Simulation summary

crystal; method; result
monolayer Sb2Te3 contacted by NiTe2; r²SCAN+rVV10; "work of adhesion W_adh for rigid separation 0.316 J m⁻²; interlayer spacing at the contact 3.374 Å; work function Φ of the contact 4.655 eV; vacuum level shift on adding the 2D layer -0.139 eV"
MoTe2 (0001) [P63/mmc]/NaBiO3 (0001) [R-3] junction; r²SCAN+rVV10; "W_sep 0.27 J m⁻²; shortest distance across the interface 3.04 Å; interfacial dipole shift 0.48 eV"